Compound; Space group; System; Method; Remark; Result
rhombohedral ordered PbHf0.5Ti0.5O3; R3m, rhombohedral; -; PBEsol+U; -; reciprocal of the direction-averaged inverse hole effective mass 0.536 m₀
triclinic Y2Sc2InN5; P1, triclinic; P1 order with 63% unlike pairs; PBEsol; -; "reciprocal of the direction-averaged inverse hole effective mass 0.867 m₀; relative energy E_rel (reference: C2/m ordering) 5.053 meV atom⁻¹"
chalcopyrite LiInTe2; I-42d, tetragonal; -; PBEsol; -; "reciprocal of the direction-averaged inverse hole effective mass 0.338 m₀; G_VRH 10.32 GPa; VRH Young's modulus 27.34 GPa; elastic modulus C11 33.19 GPa; elastic modulus C12 19.80 GPa"
tetragonal Li2CdSiSe4; I-4, tetragonal; -; PBEsol; -; reciprocal of the direction-averaged inverse hole effective mass 0.943 m₀
monoclinic Sb4Se3SI4; Pm, monoclinic; +2% uniaxial strain along [100]; PBE+D3(BJ); -; "reciprocal of the direction-averaged inverse hole effective mass 0.901 m₀; ΔE vs. the undeformed cell 0.984 meV atom⁻¹; applied uniaxial stress (σ > 0 for tension) 0.540 GPa"
monoclinic RuO4; C2/c, monoclinic; at 8 GPa; vdW-DF-C09; doubtful; reciprocal of the direction-averaged inverse hole effective mass 1.326 m₀
monoclinic Hg2SO4; P2/c, monoclinic; -1% biaxial strain in the (001) plane; r2SCAN+rVV10; -; reciprocal of the direction-averaged inverse hole effective mass 0.509 m₀
orthorhombic CdBeZn2Se2Te2; Cmm2, orthorhombic; -; r²SCAN; -; reciprocal of the direction-averaged inverse hole effective mass 0.306 m₀
monoclinic ordered GeS0.5Se0.5; P2_1/c, monoclinic; -; rev-vdW-DF2; -; "reciprocal of the direction-averaged inverse hole effective mass 0.565 m₀; relative energy E_rel (reference: Pmn21 ordering) -1.114 meV atom⁻¹"
cubic K3TeF; Pm-3m, cubic; +2.4% biaxial strain in the (001) plane, other dimensions held; PBEsol; -; "reciprocal of the direction-averaged inverse hole effective mass 0.668 m₀; ΔE vs. the undeformed cell 4.799 meV atom⁻¹; average in-plane stress (σ_xx + σ_yy)/2 (tensile > 0) 1.181 GPa"
β-BiI; -; +1.2% biaxial strain in the (100) plane; PBE+D3(BJ); -; "reciprocal of the direction-averaged inverse hole effective mass 0.260 m₀; ΔE vs. the undeformed cell 1.080 meV atom⁻¹; average in-plane stress (σ_xx + σ_yy)/2 (tensile > 0) 0.374 GPa"
trigonal In3GaAl2P6; P3m1, trigonal; -; LDA; -; "reciprocal of the direction-averaged inverse hole effective mass 0.238 m₀; G_VRH 40.73 GPa; VRH Young's modulus 104.2 GPa; elastic modulus C11 138.7 GPa; elastic modulus C12 50.25 GPa"
ordered W0.5Mo0.5S1.75Se0.25; -; 2D form, +1% biaxial strain in its plane; PBE; -; "reciprocal of the direction-averaged inverse hole effective mass 2.532 m₀; ΔE vs. the undeformed cell 2.695 meV atom⁻¹; average in-plane stress σ_2D (+ tensile, − compressive) 1.588 N/m"
orthorhombic ordered InCl0.5I0.5; Amm2, orthorhombic; +2.4% biaxial strain in the (001) plane; rVV10; -; "reciprocal of the direction-averaged inverse hole effective mass 0.364 m₀; ΔE vs. the undeformed cell 4.300 meV atom⁻¹; average in-plane stress (σ_xx + σ_yy)/2 (tensile > 0) 0.812 GPa"
half-Heusler TaFeSb; F-43m, cubic; -; PBEsol; -; "reciprocal of the direction-averaged inverse hole effective mass 0.928 m₀; G_VRH 95.72 GPa; VRH Young's modulus 246.4 GPa; elastic modulus C11 356.9 GPa; elastic modulus C12 111.1 GPa"
orthorhombic Ba2PbTiO6; Pmm2, orthorhombic; -3.6% uniaxial strain along [100]; PBEsol; doubtful: two programs disagree under PBEsol; reciprocal of the direction-averaged inverse hole effective mass 2.449 m₀